Simulation summary

Q: What does r²SCAN+rVV10 give for the reaction MoF6 → MoF5* + F* at a full inhibitor layer of ethanol (bound by EtOH + OH* → C2H5O* + H2O; 5.4 per nm²), less one molecule per cell, on a-Al₂O₃ slab with 7.2 surface OH per nm² (A = 1.11 nm² per cell) (remark: one patch of a glass that a learned potential made; the slab has a lower form)?
A: The reacting Mo-O distance at the transition state is 2.22 Å, the reacting F-Al distance at the transition state is 1.71 Å, the reacting Mo-F distance at the transition state is 2.71 Å and the reacting O-Al distance at the transition state is 2.07 Å.

Task: estimate the r²SCAN+rVV10 result for the reaction MoF6 → MoF5* + F* at a full inhibitor layer of (dimethylamino)trimethylsilane (bound by SiMe3(NMe2) + H* → SiC3H9* + C2H7N; 2.8 per nm²), less one molecule per cell, on a-SiO₂ slab with 4.1 surface OH per nm² (A = 1.45 nm² per cell) (remark: an unconfirmed saddle; one patch of a glass that a learned potential made; the slab has a lower form).
Answer: reacting Mo-O distance at the transition state 1.93 Å, reacting F-Si distance at the transition state 1.65 Å, reacting Mo-F distance at the transition state 2.32 Å and reacting O-Si distance at the transition state 2.21 Å

Task: estimate the r²SCAN+rVV10 result for the reaction [C5H9O2]* + Mo(CO)6 → [C5H9O2]Mo(CO)5* + CO at a full inhibitor layer of pivalic acid (bound by tBuCOOH + NH2* → C5H9O2* + NH3; 3.4 per nm²), less one molecule per cell, on a-Si₃N₄ with 4.3 NH₂/nm² and 4.3 NH/nm² (A = 1.16 nm² per cell) (remark: one patch of a glass that a learned potential made; the slab has a lower form).
Answer: reacting Mo-O distance at the transition state 2.69 Å and reacting Mo-C distance at the transition state 2.97 Å

Task: estimate the r²SCAN+rVV10 result for the reaction [C4H7O]* + Mo(cht)(CO)3 → [C4H7O]Mo(cht)(CO)2* + CO (Mo(cht)(CO)3 = tricarbonyl(cycloheptatriene)molybdenum) at a full inhibitor layer of butanal (bound by butanal → C4H7O* + ½ H2; 5.9 per nm²), less one molecule per cell, on bare Mo(110) (1.54 nm² cell) (remark: a spectator ligand has slipped on or left its metal; an unconfirmed saddle).
Answer: reacting Mo-O distance at the transition state 2.07 Å and reacting Mo-C distance at the transition state 3.42 Å